{"formula": "t-HfO2 (112) slab in vacuum (P42/nmc, 8 cation layers)", "case": "indexed on a 3.6 × 3.6 × 5.2 Å cell, at +1.5% biaxial strain, bare", "xc": "PBEsol on r2SCAN+rVV10 geometries", "remark": "not checked against measurements; it may have no barrier to the lower form; only metastable", "surface energy per unit area (mean of both faces, relative to the equally strained crystal) [J m-2]": 1.68, "ΔE vs. unstrained bulk m-phase (P21/c) [meV per cation]": 638.2, "absolute vacuum-level difference between the two surfaces [eV]": 0.75}
{"formula": "a free-standing (111) film of 5 cation layers cut from polar orthorhombic (Pca21) ZrO2", "case": "polar axis c, with 4 H2O taken up on each face and 1 × (H⁺ taken off on the positive face and H⁺ added on the negative face) per 46 Å² cell", "xc": "LDA on r2SCAN+rVV10 geometries", "remark": "not checked against measurements", "surface energy per unit area (mean of both faces, relative to the crystal and free H2O at 0 K) [J m-2]": -0.73, "total energy referenced to the bulk monoclinic (P21/c) crystal and isolated H2O molecules at T = 0 K [meV per cation]": -169.0, "E_rel of the parent crystal (reference: bulk monoclinic P21/c) [meV per cation]": 40.1, "energy change per cell on H2O uptake, relative to the bare film (negative if favourable) [eV]": -12.945}